Simulation summary

formula	theory	remark	result
amorphous iron-niobium-boron alloy (57 at.% Fe, 9 at.% Nb and 34 at.% B)	r²SCAN	a learned potential made the glass	mass density (ρ) 7.189 g cm⁻³; mean number of nearest neighbours 11.7; average bond length 2.429 Å; E_form -0.0631 eV atom⁻¹
amorphous germanium-antimony-selenium (18 at.% Ge, 8 at.% Sb and 74 at.% Se)	r²SCAN+rVV10	a learned potential made the glass	mass density (ρ) 4.396 g cm⁻³; Young's modulus E 15.5 GPa; mean number of nearest neighbours 2.45; average bond length 2.426 Å; E_form -0.132 eV atom⁻¹
a-Hf-Ta-Y-O (cation ratio Hf:Ta:Y = 49:32:19)	r²SCAN+rVV10	a learned potential made the glass	mass density (ρ) 8.318 g cm⁻³; Young's modulus E 123 GPa; mean cationic coordination number ⟨CN⟩ 6.30; average bond length 2.114 Å; E_form -3.53 eV atom⁻¹